{"compound": "NH₂/NH-terminated amorphous Si₃N₄ (4.3 NH₂/nm², 4.3 NH/nm²)", "system": "reaction N-H* + MoO2Cl2 → N-MoO2Cl* + HCl at a full inhibitor layer of benzotriazole (bound by benzotriazole + NH2* → C6H4N3* + NH3; 3.4 per nm²), 1.16 nm² periodic slab model", "method": "r²SCAN+rVV10", "remark": "an unconfirmed saddle; one patch of a glass that a learned potential made; the slab has a lower form", "reacting Mo-N distance at the transition state [Å]": 2.03, "reacting N-H distance at the transition state [Å]": 1.44, "reacting Mo-Cl distance at the transition state [Å]": 2.91, "reacting H-Cl distance at the transition state [Å]": 1.47}